DFT results

MS-PBEl run on Zr₄PN₂ (Cmcm), substitutional oxygen on the nitrogen site, 1-in-8 replacement finished: density of states within about 0.4 eV of the Fermi level = 0.453 states/eV per atom
LDA run on CaYSeS (R3m) finished: density of states within about 0.4 eV of the Fermi level = 0.348 states/eV per atom
PBEsol run on Hf5ZrAlAs2 (Amm2) finished: density of states within about 0.4 eV of the Fermi level = 0.406 states/eV per atom, shear modulus (Hill average) = 71.37 GPa, Young's modulus (Hill average) = 182.1 GPa, highest zone-centre vibration of the computed cell = 438.8 cm⁻¹, energy of mixing from Zr6AlAs2 and Hf6AlAs2 in the P-62m structure = 13.62 meV/atom, Poisson's ratio (Hill average) = 0.276
r2SCAN+SOC run on MgScRhIn3 (Pmma), La substituting for Sc, 1 in 4 finished: density of states within about 0.4 eV of the Fermi level = 0.356 states/eV per atom
r²SCAN run on TaRuCu2 (I4/mmm), Ni substituting for Ru, 1 in 9 finished: density of states within about 0.4 eV of the Fermi level = 0.364 states/eV per atom
PBEsol run on Mo-Pt-Al compound Mo₆PtAl (P4̄m2), neutral aluminum on the platinum site, simulation box of 32 atoms finished: density of states within about 0.4 eV of the Fermi level = 0.677 states/eV per atom
OFR2 run on titanium platinum nickel silicide (Ti₆PtNiSi₈) (Pm), neutral platinum on the silicon site (site 4 of 8), simulation box of 32 atoms finished: density of states within about 0.4 eV of the Fermi level = 0.626 states/eV per atom
r²SCAN run on Fe-Co-Ni compound FeCo₃Ni₃ (P6₃/m), neutral iron on the nickel site, simulation box of 28 atoms finished: density of states within about 0.4 eV of the Fermi level = 0.663 states/eV per atom, spin polarisation near the Fermi level = -59.58 %, net spin moment of the cell = 43.13 μB, largest spin moment on one atom = 3.013 μB
PBEsol run on Au-Cu compound Au₂Cu₃ (P4/m), substitutional silver on the gold site, 1-in-12 replacement finished: density of states within about 0.4 eV of the Fermi level = 0.276 states/eV per atom
PBEsol run on titanium bismuth aluminum oxide (TiBiAl₂O₆) (R3), neutral oxygen vacancy (site 2 of 2), simulation box of 40 atoms finished: density of states within about 0.4 eV of the Fermi level = 0.336 states/eV per atom, spin polarisation near the Fermi level = 79.36 %, net spin moment of the cell = 3.99 μB, largest spin moment on one atom = 0.698 μB
r2SCAN+rVV10 run on Co-Ni compound CoNi₃ (P6̄m2) finished: density of states within about 0.4 eV of the Fermi level = 1.153 states/eV per atom, spin polarisation near the Fermi level = -73.18 %, largest spin moment on one atom = 1.970 μB; vs measured: CoNi3 (Fm-3m): ordered moment 1.9 μB (for Co, neutron diffraction)
r²SCAN run on B2 TiRu (Pm3̄m), substitutional tin on the titanium site, 1-in-16 replacement finished: density of states within about 0.4 eV of the Fermi level = 0.218 states/eV per atom